formula  space group  case  method  average nearest-neighbor distance d(Ta–B) [Å]  average nearest-neighbor distance d(Sc–B) [Å]
TaxSc1−xB2 (x = 0.75)  P6/mmm  disordered solid solution  r2SCAN  2.44  2.45